HSE06 predicts that the AgBa2O4 (0 0 1) surface in I4/mmm, tetragonal (film thickness 19.3 Å) has a work function of 3.68 eV.

PBEsol predicts that TaNbC2 in I41/amd has a density of states within about 0.2 eV of the Fermi energy of 0.339 states/eV per atom, a G_VRH of 230.7 GPa, a Young's modulus (Voigt–Reuss–Hill average) of 562.4 GPa, a second-order elastic constant C11 of 769.1 GPa, a second-order elastic constant C12 of 109.1 GPa and a second-order elastic constant C13 of 121.2 GPa.

HSE06+D3(BJ) predicts that an isolated sheet of VHfS2Se2 in Cm, monoclinic (2-layer slab) has a magnetization M of 0.19 μ_B/atom.

r²SCAN+D3(BJ) predicts that Sn2HfS3Se3 in R3, rhombohedral has a mean atomic volume of 24.8 Å³ per atom.

r²SCAN+D3(BJ)-ATM predicts that Ti2Ga2O7 in P21/c, monoclinic has a mean atomic volume of 12.4 Å³ per atom.

HSE06 predicts that the neutral Vac_Sb defect in YLaSbTe in R3m, rhombohedral (supercell size: 28 atoms, reference: pure elements) (remark: doubtful: it includes the strain energy of another functional's geometry) has a formation energy E_f of 3.91 eV.

HISS gives the Pt_Pd defect in MnP-type PdSi in Pnma, orthorhombic (1 out of 16) a density of states within about 0.4 eV of the Fermi energy of 0.210 states/eV per atom.

LAK gives HfSr2Te4 in Pbam, orthorhombic (remark: doubtful: it includes the strain energy of another functional's geometry) a formation enthalpy of -1.36 eV/atom.